Calculated properties

Formula, Symmetry, Case, Theory, Remark, Highest zone-center phonon [cm⁻¹]
InAl₂N₃, "P3̄m1, no. 164", +3% [11̄00] uniaxial strain, DFT-PBEsol, without LO-TO splitting, 690
Sc₂Ti₄O₁₁, "C2/m, no. 12", -, DFT (r2SCAN), without LO-TO splitting, 941
K2AgSb, Cmcm, -0.75% uniaxial strain along [100], DFT-PBEsol, without LO-TO splitting, 197
VPd₇, "Fm3̄m, no. 225", -, HISS, without LO-TO splitting, 219